First-principles data

Crystal	Symmetry	Case	Functional	Remark	Result
monoclinic HfO$_2$	P2$_1$/c	Li–Ti defect pair ($\mathrm{Li_{i}}$–$\mathrm{Ti_{Hf}}$), μ$_{tot}$(q = 0) = 1 μB, μ$_{tot}$(q = -1) = 2 μB	DFT-HSE06	-	mass-weighted atomic displacement between the relaxed 0 and -1 charge states 1.58 amu^½ Å; max. atomic displacement, 0/-1 0.18 Å
beta-Si$_3$N$_4$	P6$_3$/m	vacancy–P defect pair ($\mathrm{V_{N}}$–$\mathrm{P_{Si}}$), 3-fold Si-coordinated N site, mean distance 1.74 Å, total magnetic moment 0 μB for q = -2 and 1 μB for q = -3	DD-r2SCAN	it has rearranged away from the named sites	mass-weighted atomic displacement between the relaxed -2 and -3 charge states 4.48 amu^½ Å; max. atomic displacement, -2/-3 0.59 Å
tetragonal SrTiO$_3$	-	Re at the Ti position ($\mathrm{Re_{Ti}}$), μ$_{tot}$(q = +2) = 1 μB, μ$_{tot}$(q = +1) = 2 μB	HISS	depends on the cell's size; may include a distortion of the host itself	mass-weighted atomic displacement between the relaxed +2 and +1 charge states 1.49 amu^½ Å; max. atomic displacement, +2/+1 0.09 Å
3C-SiC	F$\bar{4}$3m	Au at the Si position ($\mathrm{Au_{Si}}$), μ$_{tot}$(q = 0) = 3 μB, μ$_{tot}$(q = -1) = 2 μB	HISS	the spin is unsure	mass-weighted atomic displacement between the relaxed 0 and -1 charge states 1.02 amu^½ Å; max. atomic displacement, 0/-1 0.06 Å